Computed values

formula & space group & system & theory & result \\
\hline
L11 NiCu(0001) slab & - & - & DFT (r2SCAN) & r2SCAN-calculated hydrogen adsorption energy ΔE_H -0.669 eV \\
monoclinic YGeO & P2$_1$/m, no. 11 & - & DFT (r2SCAN) & calculated density 5.37 g/cm3; crystal binding energy relative to isolated atoms 5.91 eV per atom; DOS at E$_F$ 0.212 per eV per atom \\
monoclinic TlCu$_3$S$_2$(001) slab & C2/m, no. 12 & - & r²SCAN+rVV10 & E$_{surf}$ 0.35 J/m^2 \\
orthorhombic TiNbN$_2$ & Pmmn, no. 59 & - & DFT (r2SCAN) & calculated density 6.95 g/cm3; E$_{hull}$ (compound itself excluded from the hull) 83 meV/atom; crystal binding energy relative to isolated atoms 6.73 eV per atom; DOS at E$_F$ 0.36 per eV per atom \\
triclinic Y$_4$Zr$_3$O$_{12}$ & P$\bar{1}$, no. 2 & - & r²SCAN+rVV10 & E$_f$ -3.90 eV per atom \\
cubic Au$_4$Al & P2$_1$3, no. 198 & - & DFT (r2SCAN) & bulk elastic modulus 143 GPa \\
MgHg2Te3 & Cc & interstitial N & the study of a defect (r²SCAN+rVV10, against HSE06's band edges) & ΔH$_f$ of the defect at E$_F$ = E$_{VBM}$ + E$_g$/2 in its most favorable growth limit 3.42 eV; interstitial E$_f$ at E$_F$ = E$_g$/2 (elemental chemical potential) 2.39 eV \\
monoclinic La$_{24}$In$_7$SbO$_{48}$ & Cm, no. 8 & - & HSEsol & E$_f$ -3.10 eV per atom \\